DFT (PBEsol) run on fergusonite LuNbO4 [No. 15], Sc dopant on a Lu site (ScLu), 1 out of 4 finished: lattice constant a = 6.902 Å, lattice constant b = 10.71 Å, lattice constant c = 5.004 Å, mean distance from the doped site to its 8 nearest neighbours = 2.243 Å, change in volume per atom = -1.913 %
r2SCAN meta-GGA run on HfCo4Zn8 [C2/m] finished: lattice constant a = 9.768 Å, lattice constant b = 8.480 Å, lattice constant c = 4.849 Å
r2SCAN meta-GGA run on Ta7Mo [Cmmm] finished: lattice constant a = 6.586 Å, lattice constant b = 13.16 Å, lattice constant c = 3.279 Å, density = 15.92 g/cm³, mean distance to the nearest neighbour = 2.820 Å, mean distance from Mo to its 8 nearest neighbours = 2.794 Å
r2SCAN meta-GGA run on intermetallic Ra2Sn [No. 225] finished: lattice constant a = 8.656 Å
r2SCAN meta-GGA run on Pd2CuAl [Pmmm] finished: lattice constant a = 3.019 Å, lattice constant b = 3.134 Å, lattice constant c = 5.743 Å, density = 9.269 g/cm³, mean distance to the nearest neighbour = 2.602 Å, mean distance from Pd to its 12 nearest neighbours = 2.720 Å
r2SCAN meta-GGA run on Cu3SbTe4 [No. 42] finished: lattice constant a = 8.590 Å, lattice constant b = 8.599 Å, lattice constant c = 12.09 Å, density = 6.121 g/cm³, mean distance to the nearest neighbour = 2.596 Å, mean distance from Te to its 4 nearest neighbours = 2.633 Å
r2SCAN meta-GGA run on intermetallic MgAgBi [No. 129] finished: lattice constant a = 4.521 Å, lattice constant c = 6.914 Å, density = 8.017 g/cm³, mean distance to the nearest neighbour = 2.969 Å, shortest distance between two atoms = 2.945 Å
r2SCAN meta-GGA run on Cu2CdSnSe2Te2 [No. 42], Cl dopant on a Te site (ClTe), 1 out of 8 finished: lattice constant a = 8.396 Å, lattice constant b = 8.496 Å, lattice constant c = 12.13 Å, mean distance from the doped site to its 4 nearest neighbours = 2.681 Å, change in volume per atom = -1.131 %
r2SCAN meta-GGA run on Au3Sb2 [R-3m], Pb substituting for Sb, 1 in 14 finished: lattice constant a = 4.017 Å, lattice constant c = 24.23 Å, mean distance from the doped site to its 6 nearest neighbours = 2.928 Å, change in volume per atom = 0.592 %
r2SCAN meta-GGA run on intermetallic Pd4Sn [No. 43] finished: lattice constant a = 9.657 Å, lattice constant b = 13.60 Å, lattice constant c = 4.880 Å
DFT (PBEsol) run on intermetallic Ru2Rh2Co3 [No. 8] finished: lattice constant a = 4.531 Å, lattice constant b = 2.617 Å, lattice constant c = 14.70 Å, density = 11.20 g/cm³, mean distance to the nearest neighbour = 2.536 Å, mean distance from Rh to its 12 nearest neighbours = 2.610 Å
HSE06 hybrid DFT run on K2NiF4-type Ca2SiO4 [No. 139], Au dopant on a Si site (AuSi), 1 out of 5 finished: lattice constant a = 3.677 Å, lattice constant c = 11.60 Å, mean distance from the doped site to its 6 nearest neighbours = 2.014 Å, change in volume per atom = 6.038 %